- W₄Mo₃ (R3m), (11-20) facet, 4.4 Å film: PET-OMat-S (machine-learned potential) E_surf 2.88 J/m2
- Ti₂Ru (Cmcm), (010) facet, 13.2 Å film: HISS (remark: doubtful: it includes the strain energy of another functional's geometry) E_surf 2.95 J/m2
- K₃VO₄ (I-42m), (100) facet, 8.3 Å film: BLYP (remark: doubtful: it includes the strain energy of another functional's geometry) E_surf 0.51 J/m2
- Sc₂SiS (R-3m), (11-20) facet, 7.4 Å film: DFT (LDA) (remark: doubtful: it includes the strain energy of another functional's geometry) E_surf 1.58 J/m2
- La₂YCu₃O₆ (C2/m), (110) facet, 3.6 Å film: DFT (PBEsol) E_surf 0.76 J/m2
- CuGe₃As₄ (Pmn2₁), (010) facet, 13.3 Å film: DFT (LDA) E_surf 0.67 J/m2
- ScCuSnSe₂Te (Cmcm), (110) facet, 11.3 Å film: SCAN+rVV10 (remark: doubtful: it includes the strain energy of another functional's geometry) E_surf 0.46 J/m2
- W2C (P-31m), (11-20) surface, 10.4 Å film: BEEF-vdW (remark: doubtful: it includes the strain energy of another functional's geometry) E_surf 3.38 J/m2